Crystal; Space group; System; Theory; Remark; Surface energy [J/m2]
NbO(PO4) (niobium oxyphosphate); P2_12_12_1, no. 19; (012)-oriented surface; DFT (r2SCAN); -; 1.23
Rh2Pd6ZnIn7; P4/mmm, no. 123; (108)-oriented surface; r2SCAN+rVV10; -; 1.26
MgThO3; Pnma, no. 62; (100)-oriented surface; DFT (r2SCAN); -; 1.24
Li2Mg2O3; R-3m; (0001) surface; DFT (r2SCAN); -; 0.52
Ti2RuCu2; I4/mmm, no. 139; (105)-oriented surface; DFT (r2SCAN); -; 2.25
La2GaSe; Cmcm, no. 63; (010)-oriented surface; DFT (r2SCAN); -; 0.57
monoclinic tungsten dioxide; -; (011)-oriented surface; r2SCAN+U; -; 1.63
CaHf8O17; R3; (2-1-13) surface; DFT (r2SCAN); -; 1.09
NbV7O20; P1, no. 1; (001)-oriented surface; DFT (r2SCAN); -; 0.17
Ti2GaC MAX phase; -; (0001)-oriented surface; DFT (r2SCAN); -; 2.28
Sc3Ni; Pnma, no. 62; (021)-oriented surface, nonmagnetic calculation; DFT (r2SCAN); -; 1.48
perovskite LaNiO3; R-3c, no. 167; (10-14)-oriented surface; DFT (r2SCAN); -; 1.29
Li2BiSbS4; Pmn21; (103) surface; r2SCAN+D4; -; 0.44
ZnBe8(SeO5)(SeO4)8; P1, no. 1; (010)-oriented surface; DFT (r2SCAN); perhaps lowered by a distortion; 0.77
K11Zr24N36; P-31m, no. 162; (0001)-oriented surface; DFT (r2SCAN); -; 1.72
La8GaAl7O24; Pm-3m, no. 221; (210)-oriented surface; DFT (r2SCAN); may be polar; 2.05
ScNi4Si; Cmmm, no. 65; (110)-oriented surface, nonmagnetic calculation; DFT-PBEsol; -; 2.16
GdAl2; Fd-3m, no. 227; (331)-oriented surface; DFT (r2SCAN); -; 1.39
Ti4VC4N; I4/m; (001) surface; DFT (r2SCAN); -; 1.51
MnCu3P2; R-3m; (01-12) surface; DFT (r2SCAN); -; 0.61
Na3LiSn2O6; C2/m, no. 12; (021)-oriented surface; DFT (r2SCAN); -; 1.06
Ge2MoO6; Pbcn, no. 60; (201)-oriented surface; r2SCAN+U; -; 1.27
AgIn5Hf2(BO3)8; P-1; (010) surface; DFT (r2SCAN); may be polar; 1.10
Ti5CoSb2; I4/mcm, no. 140; (210)-oriented surface; DFT (r2SCAN); -; 1.46